Ir3RhIn4 (Im-3m) by DFT-PBEsol => calculated energy band gap 0.00 eV